Computed values

formula; symmetry; functional; bulk modulus [GPa]
Be4WO7; F-43m; r2SCAN; 214
Cu3Si; P63/mmc; r2SCAN; 165